At the transition-state theory on ωB97M-V//r2SCAN+rVV10 level, the reaction [C4H9S]* + Ru(tmm)(CO)3 → [C4H9S]Ru(tmm)(CO)2* + CO (Ru(tmm)(CO)3 = tricarbonyl(trimethylenemethane)ruthenium) at a full inhibitor layer of butanethiol (bound by BuSH + F* → C4H9S* + HF; 4.2 per nm²) on amorphous HfO$_2$ with a surface F density of 6.7 nm⁻² (1.19 nm² cell, gas at 10 Pa) (remark: not checked against measurements; an unconfirmed saddle; one patch of a glass that a learned potential made; the slab has a lower form; with estimated vibrations) shows a log10 of the net rate per site in s⁻¹ at 150 °C, ignoring competing reactions of -18.1, a log10 of the net rate per site in s⁻¹ at 250 °C, ignoring competing reactions of -14.8 and a log10 of the net rate per site in s⁻¹ at 350 °C, ignoring competing reactions of -12.6.
At the transition-state theory on rev-vdW-DF2//r2SCAN+rVV10 level, the reaction [C4H9S]* + Ru(C6H6)(chd) → [C4H9S]Ru(C6H6)* + chd (Ru(C6H6)(chd) = (benzene)(1,3-cyclohexadiene)ruthenium) at a full inhibitor layer of butanethiol (bound by BuSH → C4H9S* + ½ H2; 6.1 per nm²) on Cu(111) (clean surface) (1.48 nm² cell, gas at 10 Pa) (remark: not checked against measurements; from a constrained structure, not a true saddle; the final products' energy is unknown; with estimated vibrations) shows a log10 of the net rate per site in s⁻¹ at 150 °C, ignoring competing reactions of -92.9, a log10 of the net rate per site in s⁻¹ at 250 °C, ignoring competing reactions of -75.3 and a log10 of the net rate per site in s⁻¹ at 350 °C, ignoring competing reactions of -63.2.
According to transition-state theory on r2SCAN+rVV10, the reaction [C4H9S]* + Al(iBu)3 → iBu* + [C4H9S]Al(iBu)2 (Al(iBu)3 = triisobutylaluminium) at a full inhibitor layer of butanethiol (bound by BuSH → C4H9S* + ½ H2; 5.7 per nm²) on Ru(0001) (clean surface) (1.57 nm² cell, gas at 10 Pa) (remark: not checked against measurements; a surface atom is drawn up, over an unknown barrier; an inhibitor lifts off the surface, over an unknown barrier; from a constrained structure, not a true saddle; the final products' energy is unknown; with estimated vibrations) has a log10 of the net rate per site in s⁻¹ at 150 °C, ignoring competing reactions of -57.0, a log10 of the net rate per site in s⁻¹ at 250 °C, ignoring competing reactions of -46.6 and a log10 of the net rate per site in s⁻¹ at 350 °C, ignoring competing reactions of -39.5.
At the transition-state theory on rev-vdW-DF2//r2SCAN+rVV10 level, the reaction Si(OH)(OtBu)3 → Si(OH)(OtBu)2* + OtBu* (Si(OH)(OtBu)3 = tris(tert-butoxy)(hydroxy)silane) at a full inhibitor layer of butanethiol (bound by BuSH → C4H9S* + ½ H2; 6.1 per nm²) on W(110) (clean surface) (1.48 nm² cell, gas at 10 Pa) (remark: not checked against measurements; a surface atom is drawn up, over an unknown barrier; from a constrained structure, not a true saddle; the final products' energy is unknown; with estimated vibrations) shows a log10 of the net rate per site in s⁻¹ at 150 °C, ignoring competing reactions of -154.3, a log10 of the net rate per site in s⁻¹ at 250 °C, ignoring competing reactions of -125.6 and a log10 of the net rate per site in s⁻¹ at 350 °C, ignoring competing reactions of -106.1.
According to transition-state theory on optB88-vdW//r2SCAN+rVV10, the reaction F* + Hf(NEtMe)4 → NEtMe* + HfF(NEtMe)3 (Hf(NEtMe)4 = tetrakis(ethylmethylamido)hafnium) on F-terminated TiN(111) (a full F monolayer on the sites of the next N layer) (0.93 nm² cell, gas at 10 Pa) (remark: r2SCAN+rVV10 missed its lab check on sticking probabilities; a higher saddle may lie on the way; a structure isn't fully relaxed; crowded by its periodic images) has a log10 of the net rate per site in s⁻¹ at 150 °C, ignoring competing reactions of -16.1, a log10 of the net rate per site in s⁻¹ at 250 °C, ignoring competing reactions of -14.1, a log10 of the net rate per site in s⁻¹ at 350 °C, ignoring competing reactions of -12.8 and a log10 of the net rate per site in s⁻¹ at 450 °C, ignoring competing reactions of -11.8.
According to transition-state theory on r2SCAN+rVV10, the reaction O-[C3H9Si]* + AlHMe2 → O-AlHMe* + [C3H9Si]Me (AlHMe2 = hydridodimethylaluminium) at a full inhibitor layer of (dimethylamino)trimethylsilane (bound by SiMe3(NMe2) + H* → SiC3H9* + C2H7N; 2.8 per nm²) on OH-terminated amorphous SiO$_2$ (4.1 OH nm⁻²) (1.45 nm² cell, gas at 10 Pa) (remark: not checked against measurements; one patch of a glass that a learned potential made; the slab has a lower form; with estimated vibrations) has a log10 of the net rate per site in s⁻¹ at 150 °C, ignoring competing reactions of -9.1, a log10 of the net rate per site in s⁻¹ at 250 °C, ignoring competing reactions of -7.7 and a log10 of the net rate per site in s⁻¹ at 350 °C, ignoring competing reactions of -6.8.